DFT results

Q: What does MACE-MPA-0 (machine-learned potential) give for InBNP [P3m1, #156]?
A: The Hill shear modulus is 38.68 GPa, the modulus of elasticity (Hill average) is 99.29 GPa, the C11 is 125.3 GPa, the C12 is 36.44 GPa, the C13 is 47.41 GPa and the C33 is 191.1 GPa.

Q: What does SevenNet-l3i5 (machine-learned potential) give for alpha-cadmium(II) sulfate [Pmn2_1, #31]?
A: The Hill shear modulus is 22.05 GPa and the modulus of elasticity (Hill average) is 58.04 GPa.

Q: What does PET-MAD-S 1.6 (machine-learned potential) give for LiSbTa2N4 [I-4m2, #119]?
A: The Hill shear modulus is 94.34 GPa, the modulus of elasticity (Hill average) is 245.7 GPa, the C11 is 449.3 GPa, the C12 is 154.3 GPa, the C13 is 58.68 GPa and the C33 is 430.4 GPa.

Q: What does PET-OMat-S (machine-learned potential) give for TaNbRu5Pt [Pmm2]?
A: The Hill shear modulus is 126.6 GPa and the modulus of elasticity (Hill average) is 326.0 GPa.

Task: estimate the PET-OMat-S (machine-learned potential) result for Hf3Ta5N8 [Pmm2, #25].
Answer: Hill shear modulus 163.8 GPa, modulus of elasticity (Hill average) 419.4 GPa, VRH Poisson's ratio 0.281, longitudinal wave velocity of the polycrystalline aggregate 6.069 km/s, polycrystalline transverse sound velocity 3.352 km/s and θD from elastic constants 499.2 K

Task: estimate the MACE-MPA-0 (machine-learned potential) result for W6RhPt [P4/mmm, #123].
Answer: Hill shear modulus 70.90 GPa, modulus of elasticity (Hill average) 196.3 GPa, C11 344.6 GPa, C12 253.9 GPa, C13 250.6 GPa and C33 347.9 GPa

Task: estimate the GGA-PBE result for Li3As [P6/mmm].
Answer: Hill shear modulus 12.47 GPa, modulus of elasticity (Hill average) 32.21 GPa, C11 69.37 GPa, C12 10.03 GPa and C13 -0.15 GPa

Q: What does MACE-MPA-0 (machine-learned potential) give for Pb2CGe [P-4m2]?
A: The Hill shear modulus is 17.26 GPa, the modulus of elasticity (Hill average) is 46.84 GPa, the C11 is 85.39 GPa, the C12 is 34.15 GPa, the C13 is 47.55 GPa and the C33 is 63.03 GPa.

Task: estimate the SevenNet-0 (machine-learned potential) result for LuScTe2 [R-3m, #166].
Answer: Hill shear modulus 19.09 GPa, modulus of elasticity (Hill average) 51.50 GPa, C11 86.08 GPa, C12 32.66 GPa, C13 52.32 GPa and C33 63.86 GPa

Q: What does rigid-ion Morse (force field) give for SnSi3O8 [C2, #5]?
A: The Hill shear modulus is 21.68 GPa and the modulus of elasticity (Hill average) is 37.77 GPa.

Q: What does DFT-LDA give for antiperovskite Ca3NSb?
A: The Hill shear modulus is 56.82 GPa, the modulus of elasticity (Hill average) is 133.6 GPa, the C11 is 149.1 GPa, the C12 is 28.31 GPa and the C44 is 54.57 GPa.

Q: What does PET-OMAD-S (machine-learned potential) give for GaBPSb [R3m, #160]?
A: The Hill shear modulus is 53.71 GPa, the modulus of elasticity (Hill average) is 133.5 GPa, the C11 is 167.4 GPa, the C12 is 51.67 GPa, the C13 is 37.04 GPa and the C33 is 192.9 GPa.

Q: What does MACE-MPA-0 (machine-learned potential) give for CuCdZn2O4 [Pm, #6]?
A: The Hill shear modulus is 25.56 GPa, the modulus of elasticity (Hill average) is 71.25 GPa, the VRH Poisson's ratio is 0.394, the longitudinal wave velocity of the polycrystalline aggregate is 5.012 km/s, the polycrystalline transverse sound velocity is 2.099 km/s and the θD from elastic constants is 298.6 K.

Q: What does PET-OMAD-S (machine-learned potential) give for Hg2SSe [R3m, #160] (at the lattice parameters of Cd2SSe)?
A: The Hill shear modulus is 12.41 GPa, the modulus of elasticity (Hill average) is 34.83 GPa, the C11 is 82.31 GPa, the C12 is 50.40 GPa, the C13 is 46.07 GPa and the C33 is 89.98 GPa.

Task: estimate the SevenNet-0+D3(BJ) (machine-learned potential) result for Al4As3Sb [Cm, #8].
Answer: Hill shear modulus 27.16 GPa, modulus of elasticity (Hill average) 71.83 GPa, VRH Poisson's ratio 0.323, theoretical Vickers hardness (Hv, empirical model) 4.101 GPa, longitudinal wave velocity of the polycrystalline aggregate 5.145 km/s and polycrystalline transverse sound velocity 2.634 km/s

Task: estimate the PET-MAD-S 1.6 (machine-learned potential) result for In3PAs2 [Imm2].
Answer: Hill shear modulus 25.72 GPa, modulus of elasticity (Hill average) 67.30 GPa, VRH Poisson's ratio 0.308, theoretical Vickers hardness (Hv, empirical model) 3.883 GPa, longitudinal wave velocity of the polycrystalline aggregate 4.189 km/s and polycrystalline transverse sound velocity 2.205 km/s

Q: What does GGA-PBEsol give for KSnP [P6_3mc, #186] (at the lattice parameters of KSnAs)?
A: The Hill shear modulus is 15.84 GPa, the modulus of elasticity (Hill average) is 38.12 GPa, the C11 is 49.90 GPa, the C12 is 10.20 GPa and the C13 is 10.40 GPa.

Task: estimate the rev-vdW-DF2 result for SnBrI [P3m1].
Answer: Hill shear modulus 7.54 GPa, modulus of elasticity (Hill average) 19.44 GPa, C11 30.76 GPa, C12 9.97 GPa and C13 10.23 GPa

Q: What does GGA-PBEsol give for table salt?
A: The Hill shear modulus is 15.26 GPa, the modulus of elasticity (Hill average) is 38.28 GPa, the C11 is 55.25 GPa, the C12 is 11.38 GPa and the C44 is 11.92 GPa.
In the lab, it shows a shear modulus of 14.8 GPa (isotropic-solid value), a Young's modulus of 40 GPa (rock salt), a C11 of 49.4 GPa (single crystal, 298 K, adiabatic), a C12 of 12.6 GPa (single crystal, 300 K, adiabatic, ultrasonic) and a C44 of 12.6 GPa (rock-salt, single crystal, 293 K).

Q: What does GGA-PBE give for half-Heusler ZrPtSn?
A: The Hill shear modulus is 63.61 GPa, the modulus of elasticity (Hill average) is 164.8 GPa, the C11 is 207.0 GPa, the C12 is 98.24 GPa and the C44 is 70.66 GPa.

Q: What does PET-OMAD-S (machine-learned potential) give for BaCaPd4Sb4 [I4/mmm, #139]?
A: The Hill shear modulus is 25.03 GPa, the modulus of elasticity (Hill average) is 67.18 GPa, the C11 is 101.2 GPa, the C12 is 52.92 GPa, the C13 is 51.55 GPa and the C33 is 125.4 GPa.

Q: What does MACE-MPA-0 (machine-learned potential) give for TaTiN2 [Imm2, #44]?
A: The Hill shear modulus is 147.9 GPa, the modulus of elasticity (Hill average) is 385.8 GPa, the VRH Poisson's ratio is 0.305, the longitudinal wave velocity of the polycrystalline aggregate is 7.147 km/s, the polycrystalline transverse sound velocity is 3.788 km/s and the θD from elastic constants is 578.4 K.

Q: What does PET-OMat-S (machine-learned potential) give for MgZn3Se2Te2 [P3m1, #156]?
A: The Hill shear modulus is 19.32 GPa, the modulus of elasticity (Hill average) is 50.61 GPa, the C11 is 71.81 GPa, the C12 is 33.13 GPa, the C13 is 25.34 GPa and the C33 is 87.98 GPa.

Task: estimate the SevenNet-l3i5 (machine-learned potential) result for Tl3As5O9 [P31m].
Answer: Hill shear modulus 2.51 GPa, modulus of elasticity (Hill average) 6.23 GPa, C11 5.50 GPa, C12 0.62 GPa, C13 3.10 GPa and C33 19.75 GPa